{"compound": "Hf5NbC6", "space_group": "C2/m, monoclinic", "method": "PW91", "density of states within about 0.4 eV of the Fermi level [states/eV per atom]": 0.189}
{"compound": "Ti2NbTa2C5", "space_group": "R3m", "system": "P substituting for C (site 3 of 5), 5% P", "method": "PBEsol", "density of states within about 0.4 eV of the Fermi level [states/eV per atom]": 0.310}
{"compound": "Zr3VC4", "space_group": "Pm-3m, cubic", "method": "r²SCAN", "density of states within about 0.4 eV of the Fermi level [states/eV per atom]": 0.330}
{"compound": "ordered IrPtGe0.5Si1.5", "space_group": "Pm, monoclinic", "system": "substitutional arsenic impurity at the silicon site (site 2 of 3), As doping level: 16.7%", "method": "LDA", "density of states within about 0.4 eV of the Fermi level [states/eV per atom]": 0.215}
{"compound": "TaNbC", "space_group": "P3m1, trigonal", "system": "neutral niobium vacancy defect, calculated in a cell of 27 atoms", "method": "PBE", "density of states within about 0.4 eV of the Fermi level [states/eV per atom]": 0.432}
{"compound": "Cu3Zn3P4", "space_group": "P-43m, cubic", "method": "LDA", "density of states within about 0.4 eV of the Fermi level [states/eV per atom]": 0.378}
{"compound": "Hf2Zr2C3N", "space_group": "R3m", "method": "r²SCAN", "density of states within about 0.4 eV of the Fermi level [states/eV per atom]": 0.145}
{"compound": "HfTaN2", "space_group": "Amm2, orthorhombic", "system": "substitutional zirconium impurity at the hafnium site (site 2 of 2), Zr doping level: 16.7%", "method": "PBE", "density of states within about 0.4 eV of the Fermi level [states/eV per atom]": 0.316}
{"compound": "ThNi", "space_group": "Pnma, orthorhombic", "method": "r²SCAN+rVV10", "density of states within about 0.4 eV of the Fermi level [states/eV per atom]": 0.849}
{"compound": "C11b Hf2Cu", "system": "neutral copper vacancy defect, calculated in a cell of 27 atoms", "method": "PBEsol", "density of states within about 0.4 eV of the Fermi level [states/eV per atom]": 0.593}
{"compound": "HfTaNbC3", "space_group": "I4mm", "system": "Mo substituting for Nb, 1 in 5", "method": "RPBE", "density of states within about 0.4 eV of the Fermi level [states/eV per atom]": 0.311}
{"compound": "TaSiAs", "space_group": "P4/nmm, tetragonal", "system": "substitutional zirconium impurity at the tantalum site, Zr doping level: 25%", "method": "PBE", "density of states within about 0.4 eV of the Fermi level [states/eV per atom]": 0.259}
{"compound": "TaMoSe3Te", "space_group": "P3m1, trigonal", "system": "neutral molybdenum self-interstitial, calculated in a cell of 24 atoms", "method": "rev-vdW-DF2", "remark": "doubtful: the average over energy may be far from the value at the Fermi level itself, and can even change the other way", "density of states within about 0.4 eV of the Fermi level [states/eV per atom]": 0.478}
{"compound": "Ba2FeNbO6", "space_group": "P4/mmm", "system": "neutral O vacancy (next to 2 Nb), 30-atom cell", "method": "PBEsol", "remark": "not the ground state", "density of states within about 0.4 eV of the Fermi level [states/eV per atom]": 0.279, "spin polarisation near the Fermi level [%]": -45.47, "net spin moment of the cell [μB]": 11.27, "largest spin moment on one atom [μB]": 3.153}
{"compound": "rock-salt SnP", "method": "LAK", "remark": "doubtful", "density of states within about 0.4 eV of the Fermi level [states/eV per atom]": 0.298}
{"compound": "R8 Ge", "system": "substitutional gallium impurity (site 1 of 2), on 1 of 32 sublattice sites", "method": "rSCAN", "density of states within about 0.4 eV of the Fermi level [states/eV per atom]": 0.118}
{"compound": "ordered Zr0.5Ti0.5N", "space_group": "R-3m, rhombohedral", "method": "r²SCAN", "density of states within about 0.4 eV of the Fermi level [states/eV per atom]": 0.360}
{"compound": "LaSbTe", "space_group": "P4/nmm, tetragonal", "system": "neutral lanthanum vacancy defect, calculated in a cell of 24 atoms", "method": "revTPSS", "remark": "doubtful", "density of states within about 0.4 eV of the Fermi level [states/eV per atom]": 0.474}
{"compound": "ThB2C", "space_group": "R-3m, rhombohedral", "system": "substitutional oxygen impurity at the boron site, on 1 of 12 sublattice sites", "method": "r²SCAN", "density of states within about 0.4 eV of the Fermi level [states/eV per atom]": 0.265}
{"compound": "Ta2NbSe2Te4", "space_group": "Cm", "system": "neutral Se-on-Ta antisite (6-fold site), 27-atom cell", "method": "optB88-vdW", "density of states within about 0.4 eV of the Fermi level [states/eV per atom]": 0.417}
{"compound": "Hf2TiCN2", "space_group": "P3m1", "system": "Si substituting for C, 1 in 4", "method": "PBEsol", "density of states within about 0.4 eV of the Fermi level [states/eV per atom]": 0.294}
{"compound": "BiNb2SbS4", "space_group": "P-3m1", "system": "P substituting for S (site 2 of 2), 1 in 16", "method": "PBE", "remark": "doubtful", "density of states within about 0.4 eV of the Fermi level [states/eV per atom]": 0.306}
{"compound": "TaWMoN3", "space_group": "R3, rhombohedral", "system": "substitutional bismuth impurity at the tungsten site, +0.75% (0001) epitaxial strain, dopant fraction 1/4", "method": "WC", "density of states within about 0.4 eV of the Fermi level [states/eV per atom]": 0.439}
{"compound": "CaCuP", "space_group": "P63/mmc, hexagonal", "system": "neutral phosphorus vacancy defect, calculated in a cell of 24 atoms", "method": "PBEsol", "density of states within about 0.4 eV of the Fermi level [states/eV per atom]": 0.333}
{"compound": "γ-Nb4N3", "method": "PBEsol", "density of states within about 0.4 eV of the Fermi level [states/eV per atom]": 0.393}
{"compound": "PdPtTe2Se2", "space_group": "P3m1, trigonal", "system": "neutral platinum vacancy defect, calculated in a cell of 24 atoms", "method": "PBEsol", "density of states within about 0.4 eV of the Fermi level [states/eV per atom]": 0.420}
{"compound": "Sn2Si4C5Ge", "space_group": "Cm, monoclinic", "system": "substitutional boron impurity at the silicon site (site 3 of 4), B doping level: 25%", "method": "SCAN", "remark": "doubtful", "density of states within about 0.4 eV of the Fermi level [states/eV per atom]": 0.057}
{"compound": "ordered Sn0.25Si0.25Ge0.5", "space_group": "Pm, monoclinic", "method": "LDA", "density of states within about 0.4 eV of the Fermi level [states/eV per atom]": 0.064}
{"compound": "TaVTe4Se4", "space_group": "P2, monoclinic", "method": "PBE", "density of states within about 0.4 eV of the Fermi level [states/eV per atom]": 0.339, "spin polarisation near the Fermi level [%]": 5.78, "largest spin moment on one atom [μB]": 0.493, "energy of mixing from TaVTe8 and TaVSe8 in the P422 structure [meV/atom]": -7.841}
{"compound": "Zr3CN2", "space_group": "P-1, triclinic", "system": "substitutional phosphorus impurity at the carbon site, on 1 of 4 sublattice sites", "method": "PBE", "density of states within about 0.4 eV of the Fermi level [states/eV per atom]": 0.310}
{"compound": "Al3B5As8", "space_group": "Cm, monoclinic", "system": "substitutional silicon impurity at the boron site (site 1 of 5), Si doping level: 10%", "method": "r²SCAN", "density of states within about 0.4 eV of the Fermi level [states/eV per atom]": 0.109}
{"compound": "Ge3C", "space_group": "R3m, rhombohedral", "system": "neutral germanium-on-carbon antisite defect, calculated in a cell of 28 atoms", "method": "AM05", "density of states within about 0.4 eV of the Fermi level [states/eV per atom]": 0.130}